Calculated properties

HfTi2Ru2NiGa2Al (space group Amm2) / rSCAN (remark: doubtful: it includes the strain energy of another functional's geometry) / enthalpy of mixing ΔH_mix from the Amm2 end members Ti3Ru2NiGa2Al and Hf3Ru2NiGa2Al 13.40 meV atom⁻¹